Calculated properties

Calculations on intermetallic ScPtGa (Pnma, No. 62) with TASK (remark: not checked against measurements) yield a resistivity–mean free path product for transport along a, constant-λ approximation of 9.90 ×10⁻¹⁶ Ω m², a ρ₀λ product along b (constant mean free path approximation) of 14.1 ×10⁻¹⁶ Ω m², a ρ₀λ product along c (constant mean free path approximation) of 22.6 ×10⁻¹⁶ Ω m² and an orientation-averaged ρ₀λ figure of merit in the constant-mean-free-path approximation of 13.9 ×10⁻¹⁶ Ω m².

Calculations on the NH3-promoted aqueous-phase hydrolysis of the Ti-O linkage in the Ti(OH)3-OTi(OH)3 cluster representing TiO2 (3 additional explicit water molecules, 1 M etchant, hydrolysis) with ωB97M-V/C-PCM//B3LYP-D4 (remark: this method missed its lab check; includes the metal's uptake of water; the metal may hold too few waters; forms with a further bridge, which can be much lower, were left out) yield a G(TS) − ΣG(isolated reactants) for Ti–O bond cleavage at 25 °C of 18.7 kJ mol⁻¹.

With HSE06 hybrid DFT, we obtain for Zn on Al's site next to Zr on Al's site in α-Al2O3 (R-3c) (in its lowest form at each charge) (remark: the supercell may bias an open shell's anisotropy; not checked against measurements) a lowest principal value of the elastic dipole tensor for q = -1, EF = E_VBM (positive = expansive) of 20.9 eV, an intermediate principal value of the elastic dipole tensor (positive = expansive) for charge state -1, Fermi level at the VBM of 31.4 eV and a largest eigenvalue of the defect force-dipole tensor at charge -1, with the Fermi level at the valence band edge (positive when the defect expands the lattice) of 35.4 eV.

Calculations on an In atom (bonded to 6 O at 2.14 to 2.25 Å) in a-InGaZnO (In:Ga:Zn = 10:1:1) (defect-free, melt-quenched sample 5) with r2SCAN with semicore states (remark: such values missed their lab check, which had only other elements; a learned potential made the glass) yield a nuclear quadrupole interaction constant C_Q(¹¹⁵In) of 82 MHz.

Calculations on the ligand transfer F* + Zn(CH3)2 → CH3* + ZnF(CH3), which hands CH3 to a top La atom (originally bonded to 9 F) on LaF3(0001) (1.33 nm² cell) with rev-vdW-DF2//r2SCAN+rVV10 (remark: r2SCAN+rVV10 missed its lab check on barriers; a lower path may exist) yield an energy barrier from the adsorbed state of 1.86 eV, a transition-state energy vs. reactants at infinite separation of 1.40 eV and a reverse activation energy from the adsorbed products of 0.23 eV.

Calculations on the aqueous cleavage of the Ti-N bond of TiF3-NH2 (a cluster model of the oxidised surface of a nitride of Ti) by OH⁻ (3 further explicit waters, etchant at 1 mol/L, hydrolysis) with ωB97M-V/C-PCM//B3LYP-D4 (remark: this method missed its lab check; the change with temperature is unreliable; the metal has fewer neighbors than in many solids, so may react far more easily than its film; the metal may hold too few waters; ωB97M-V's barriers on metals are below measured ones) yield a log10 of the per-bond transition state theory rate in s⁻¹ at 80 °C in 1 M etchant of 9.5.

Calculations on diffusion of the pair of substitutional Cu and a vacancy on Al sites along the coincidence interface of Al3Sc(111) with Ta-terminated WC-type TaN(0001) (1:4 lattice match, 0° rotation, strains of -1.6% and -1.6% in TaN) with r2SCAN meta-GGA (remark: this method missed its lab check; an idealized interface) yield a segregation energy relative to the same defect in bulk Al3Sc (negative = favourable) of 0.60 eV.

Calculations on the etch step Cl(g) → Cl (on its neighbour Si), with none of the surface's bonds parted (the first reaction of Cl• near the Si-Si back bond of (*GeCl)(*Si)2SiCl) on Si0.5Ge0.5(100)(2×1) with one Cl per dimer atom (near the site: one Si atom starts bonded to Si at 2.35, Ge at 2.38, Ge at 2.40, Ge at 2.40 Å, 1.22 nm² cell) with r2SCAN+rVV10 (remark: its electronic state is in doubt; one random arrangement of the alloy; the etchant has already bound at the start; the saddle may be that of another motion) yield a silicon-chlorine distance in the transition-state geometry, for the bond that forms of 2.74 angstrom and a lower bound on the barrier's imaginary frequency along the reaction coordinate at the transition state of 21 cm⁻¹.

With RPBE//rev-vdW-DF2, we obtain for Al(CH2CHCH2)Cl(ads) on NiAl(100) with Al termination (remark: the same calculation in rev-vdW-DF2 missed its lab check) a reaction energy to form it from solid aluminum and gaseous CH4, HCl and H2 of 1.07 eV.

Calculations on the etch step (*NH)SiF(CH3)2 + H2O(g) → *NH2 + SiF(CH3)2(OH)(g) (H2O breaking the last Si-N back bond) on hydroxylated α-cristobalite SiO2(101) (4.9 OH/nm², single silanols) (1.63 nm² supercell) with r2SCAN+rVV10 yield a length of the newly formed N–H bond in the product of 1.01 angstrom.

Calculations on hydrolysis of the Si–N bond in the silicon nitride cluster model SiF3-NHSi(OH)3 by water in aqueous solution (+3 explicit H2O, pure H2O, associative) with ωB97M-V/C-PCM//B3LYP-D4 (remark: this method missed its lab check) yield a free energy of the product complex with respect to the isolated reactants at 25 °C of -48.2 kJ mol⁻¹.

With optB88-vdW//rev-vdW-DF2, we obtain for cyclo[CCHCHCHCH] adsorbed on Ir(111) precovered with 3.9 N per nm² (1.03 nm² cell) (remark: the same calculation in rev-vdW-DF2 missed its lab check on clean surfaces) a formation energy relative to CH4(g) and H2(g) of 5.23 eV and a change in adsorption energy relative to the clean surface (positive = weaker binding) of 0.29 eV.

Calculations on NiCl2(g) + CH3C(O)OH(g) → Ni(CH3C(O)O)Cl(g) + HCl(g) with ωB97X-D3(BJ) yield an activation entropy ΔS‡ at 298 K and 1 bar (triplet pathway, relative to isolated reactants) of -149.1 J/(mol K) and a zero-point energy contribution to the activation enthalpy relative to the separated reactants on the triplet pathway of -12.3 kJ mol⁻¹.

Calculations on a freestanding 2.39-nm-thick (110)-oriented thin film of intermetallic ScAl (Pm-3m, No. 221) (10-atomic-layer-thick film) with RPBE on rescaled r2SCAN geometries yield a DOS at EF of 0.476 states/(eV atom).

Calculations on MgZnO2 (Pmc21) with Ga on 3.12% of the Zn sites (6.6×10²⁰ cm⁻³) (ordered alloy, periodic array of neutral dopants, at the undoped r2SCAN lattice, no spin-orbit coupling) with LAK on r2SCAN geometries (remark: the same calculation in HSE06 missed its lab check) yield a Moss–Burstein shift from rigid-band filling of the pure host to the same electron concentration of 0.746 eV, an electron optical mass (pristine host, rigid-band model, same carrier concentration) of 0.441 m_0 and an unscreened plasma energy of the undoped host in the rigid-band approximation at the same electron concentration of 1.44 eV.

With DD-r2SCAN, we obtain for C on P's site next to P on In's site in zinc-blende InP (F-43m) (in its lowest form at each charge) an algebraically smallest eigenvalue of Pij, the elastic dipole tensor, in the 0 charge state (positive if the crystal expands) of -19.3 eV, a second-largest principal component of the elastic dipole tensor for charge state 0 (positive if the defect expands the lattice) of -17.3 eV and a largest principal value of the elastic dipole tensor in charge state 0 (positive for lattice expansion) of -10.9 eV.

With HSE06 hybrid DFT, we obtain for an O vacancy complexed with 2 H near the Al2O3/Ga-terminated GaAs(001) heterointerface (0.1 Å into the amorphous Al2O3 from interface 1, the upper cation-terminated (001) face of GaAs against Al2O3) (remark: one site in one model; includes a wider rearrangement of the stack; not checked against measurements) an E_bind(2 H) referenced to free atoms, positive for binding, q = +1 for both initial and final states of 3.56 eV, an E_bind(2 H) referenced to free atoms, positive for binding, q = 0 for both initial and final states of 4.38 eV and an E_bind(2 H) referenced to free atoms, positive for binding, q = -2 for both initial and final states of 5.28 eV.

With optB88-vdW//rev-vdW-DF2, we obtain for the decomposition of Ni(CH2CHCH2)2* to Ni(CH2CHCH2)* + CH2CHCH2* on CH3-covered Ni/Si-terminated NiSi(111) at 5.2 CH3/nm² (1.16 nm² surface supercell) (remark: the same calculation in rev-vdW-DF2 missed its lab check on clean surfaces' barriers; the saddle has no imaginary mode on a rigid slab; the surface itself rearranges; the layer rearranges into a higher form than its reference, and a lower one may exist; getting through the layer probably has a higher barrier; the saddle is mainly another motion than the bond's breaking; it binds differently on the clean surface) an ETS(covered) − ETS(clean), both relative to the gas phase of 2.58 eV.

Calculations on the recoil ejection of F from the surface of surface obtained by adding 5.1 F atoms per nm² to bare Mo(100) (outermost surface F, 2-fold coordinated to Mo, kicked straight out along the normal, lateral cell area 0.79 nm², 0 K) with r2SCAN molecular dynamics (remark: this method missed its lab check on differences between elements' cohesive energies; the fragment may still share charge with the slab where its flight was stopped; r2SCAN probably overstates the slab's magnetism) yield a threshold energy for recoil ejection of 5.83 eV and a recoil threshold energy normalised by the frozen-atom removal energy of 1.02.

Calculations on the recoil ejection of SiF2 from the surface of NH2/NH-terminated a-Si3N4, reconstructed, then dosed with HF at 6.9 nm⁻² (14.59 eV kick of the SiF2 group as a whole away from the surface along its normal, attached through 2 Si-N bonds, Si 3.41 Å below the topmost atom, 1.16 nm² cell at 0 K, one trajectory, fragment = kicked atoms with any co-departing ligands, minus dropped ones) with r2SCAN molecular dynamics (remark: a learned potential made the glass) yield a restoring force on the departing fragment at 158.86 fs of 0.47 eV/Å and a restoring force on the departing fragment at 209.94 fs of -0.33 eV/Å.

Calculations on cubic BN (F-43m) doped with Be on 1.56% of the B sites (1.3×10²¹ cm⁻³) (periodic neutral impurities, r2SCAN lattice of the undoped host, spin-orbit coupling neglected) with TASK on r2SCAN geometries (remark: the same calculation in HSE06 missed its lab check) yield a calculated dopant-induced band-gap change ΔEg between host-derived band edges of -0.033 eV.

With r2SCAN with semicore states, we obtain for an O atom (bonded to 3 In at 2.11 to 2.17 Å) in amorphous In-Ga mixed oxide with a molar In-to-Ga ratio of 3:1 (defect-free, melt-quenched sample 6) (remark: such values missed their lab check; a learned potential made the glass) an oxygen-17 quadrupolar coupling C_Q of 4.44 MHz.

Calculations on interstitial O near the interface of SiO2 on the polar faces of GaN (0.8 Å into the amorphous SiO2 from interface 1, the Ga face, (0001), of GaN against SiO2, bonded to 2 Ga + 1 Si at charge +1, bonded to 1 Ga + 1 Si at charge -2) with TASK (remark: one site in one model; the defect moves or rebonds away from this site; the same calculation in HSE06 missed its lab check) yield a thermodynamic charge-state transition energy (0/-2) from the valence band top of GaN of 1.28 eV.

Calculations on interstitial Ir in densified vitreous SiO2 (total charge +1, EF halfway between the band edges, sample mean over cells with the metal at each cell's lowest-energy site) with r2SCAN+rVV10 on r2SCAN geometries (remark: not checked against measurements; the glass is a bond-switching model) yield a solution energy relative to bulk Ir of 5.62 eV and an E_sol (ref. free Ir atom) of -1.95 eV.

With harmonic transition-state theory on rev-vdW-DF2, we obtain for the reaction AlCl3* → AlCl2* + Cl* on Al-terminated RuAl(100) precovered with 1.9 PF3 per nm² (1.07 nm² cell) (remark: this method missed its lab check on clean surfaces' barriers; may be too fast, as any rise to the separated fragments isn't counted) a log10 of the forward rate constant in s⁻¹ at 200 °C of 7.6, a log10 of the forward rate constant in s⁻¹ at 300 °C of 8.5, a log10 of the forward rate constant in s⁻¹ at 400 °C of 9.2 and a log10(sr) at 300 °C, with sr the reactive sticking coefficient without blocking by the layer of 0.0.

Calculations on Co guest atoms at the symmetric (11-23)[1-100] tilt boundary of hcp Ru (substitutional at Ru site, 1.21 solute atoms/nm²) with LDA + Landauer transport (remark: the same calculation in r2SCAN missed its lab check on pure metals' clean boundaries; what a magnetic solute adds depends strongly on the functional; the functionals differ on the solute's moment; may not be converged; its magnetic state is unsure) yield a spin-up channel area-specific resistance of 1.25 fΩ m² and a specific resistance for spin-down electrons of 1.25 fΩ m².

With PBEsol ΔSCF on r2SCAN+rVV10 geometries, we obtain for a Mo atom (bonded to 6 C) of intact adsorbed Mo(CO)6 on Cu(100) (clean surface) (adsorption density 0.99 nm⁻²) (remark: its lab check passed, but had no case like this; its calibration, in a metal, may not carry over; at best metastable, as a reacted form is lower; less sure for a transition metal in a compound) a Mo 3d5/2 binding energy (referenced to the Fermi level, calibrated to one measured line) of 228.39 eV.

With rev-vdW-DF2, we obtain for the dissociation of adsorbed SiH4 into adsorbed SiH3 and H on the F-covered, Si-terminated NbSi2(10-12) surface (16.3 F nm⁻²) (1.53 nm² surface supercell) (remark: this method missed its lab check on clean surfaces' barriers; the layer has a lower arrangement that the search missed; the surface itself rearranges; the layer rearranges into a higher form than its reference, and a lower one may exist; may include a further rebuilding of the surface) an energy of the activated complex relative to the reactant in the gas phase of 1.36 eV.

Calculations on the arsenic–nitrogen complex (As_{C}–N_{C}) in cubic diamond (carbon) (charge +1, spin 1/2, about Cs symmetry, nucleus: C with 4 C at 1.53 to 1.55 Å, 2.33 Å from the atom with the most spin, mean of 2 alike) with PBEsol on HSE06 geometries yield an isotropic ¹³C hyperfine coupling constant of 37.2 MHz, an anisotropic ¹³C HFC A_aniso (A∥ = A_iso + 2A_aniso) of 3.50 MHz and a spin density integrated over the atom's Voronoi cell of 0.034 electrons.

With binary-encounter-Bethe (BEB) theory on G0W0 levels//ωB97X-D3(BJ), we obtain for gaseous SeCl(NEt2) (name: chloro(diethylamido)selenium) (remark: not checked against measurements) a total electron-impact ionization cross section at 70 eV of 22.0 Å², a total electron-impact ionization cross section at 100 eV of 21.1 Å², a total electron-impact ionization cross section at 200 eV of 16.4 Å², a total electron-impact ionization cross section at 500 eV of 9.41 Å² and a total electron-impact ionization cross section at 1000 eV of 5.66 Å².

Calculations on an O atom (bonded to 3 Ga at 1.83 to 1.98 Å) in amorphous Ga-Zn oxide (Ga:Zn = 1:1) (defect-free, quenched sample 8) with r2SCAN with semicore states (remark: such values missed their lab check; a learned potential made the glass) yield an oxygen-17 quadrupolar coupling C_Q of 4.58 MHz.

With rev-vdW-DF2 on r2SCAN+rVV10 geometries, we obtain for one N2 molecule in Sc2O3 (amorphous) (at one cell's bottleneck, in a ring of 5 Sc and 5 O atoms, centred 1.63 Å from the nearest atom of the undisturbed glass, closest contact N to O 2.22 Å) (remark: not checked against measurements; a learned potential made the glass; bonds of the glass change; for the intact gas, which may also react with the glass; a lower path may be missing) an energy barrier for permeation from the gas phase to the highest saddle point on the most favourable path through the glass of 4.62 eV and a diffusion activation energy ED (maximum along the most favourable pathway through the glass, measured from the most stable site) of 2.72 eV.